Calculated properties

Mn2Co3Al (space group Cmmm, #65), ε_biax = +1.5% in the (100) plane
functional: HSE06
computed band-gap energy: 0.0 eV